DFT results

- Ruddlesden-Popper K3Zn2F7, substitutional Rb impurity at the K site (12-fold site), 1 in 6: DD-PBE0 computed largest spacing between adjacent energy levels near the Fermi level 9.734 eV, computed highest occupied to lowest unoccupied eigenvalue gap 9.734 eV
- In2Ga2S3Se [Cm], two-dimensional crystal, 1 layer: SCAN (remark: doubtful: it includes the strain energy of another functional's geometry) formation energy per atom -0.66 eV/atom
- β-indium monoselenide, substitutional Al impurity at the Se site, 1 in 16: rVV10 (remark: doubtful: the moment doesn't fit the electron count, so bands are partly filled on this k-mesh) net μ_spin per cell 0.556 μ_B, max. atomic spin moment ms 0.110 μ_B
- MgNi3 [P6_3/mmc]: PBEsol+SOC net magnetization 0.28 μB/atom
- Ag5Cu [P4/mmm]: DFT (PBEsol) compression modulus 124 GPa
- Sr4Sb3 [I-43d]: r2SCAN meta-GGA DOS near EF (about ±0.4 eV) 0.752 states/eV per atom
- CsK2At3 [P-3m1], (10-10) surface, 9.0 Å film: r2SCAN meta-GGA EA 1.82 eV
- Nb2Co2In [P4/mbm], (101) surface, 8.4 Å film: MACE-MPA-0 (machine-learned potential) surface energy per unit area 2.00 J/m^2
- Rb2NaHgF6 [I4/m], (100) surface, 9.2 Å film: r2SCAN+SOC DOS near EF (about ±0.2 eV) 0.868 states/eV per atom
- UNi2In [Fm-3m], (110) surface, 9.0 Å film: PET-OMat-S (machine-learned potential) surface energy per unit area 1.18 J/m^2
- Ti10Ga6N [P-31m], substitutional W impurity at the Ti site (site 2 of 3), 1 in 20: DFT (PBEsol) substitution energy 0.67 eV
- Cd3Hg2Se4Te [P1], substitutional Al impurity at the Hg site (next to 2 Se and 2 Te), 1 in 6: r2SCAN+D3(BJ) (remark: doubtful: it includes the strain energy of another functional's geometry) substitution energy -0.66 eV